First-principles data

HSE06 on r2SCAN geometries run on amorphous InGaZnO4 (cooled at 3 K/ps), Zn atom (bonded to 5 O; 2.27 Å from the defect) at interstitial H (charge +1; as a hydroxyl; nearest metals Zn at 2.3 Å, In at 2.7 Å, In at 2.7 Å, In at 2.8 Å and Zn at 3.0 Å) (remark: such values missed their lab check; a learned potential made the glass) finished: ⁶⁷Zn quadrupole coupling constant (C_Q) = -20.2 MHz